We ran SevenNet-l3i5 (machine-learned potential) on YPd2Ga (100) [Pnma, No. 62] (10.9 Å thick film) and found that its surface energy is 1.20 J/m².